aqueous-phase scission of the silicon–germanium bond in SiH2(OH)-Ge(GeH3)3 (a molecular model for SiGe) by the F⁻ ion, extra explicit waters: 3, etchant: 1 M, mechanism: associative / ωB97M-V/SMD//B3LYP-D4 (remark: this method missed its lab check) / Eel(product complex) − Eel(separated reactants): -104.1 kJ/mol